Calculated properties

| formula | symmetry | method | gain of a spin spiral over the lowest collinear order [meV per magnetic atom] |
|---|---|---|---|
| MnAs2O6 | P-31m, no. 162 | r2SCAN meta-GGA | 0.2 |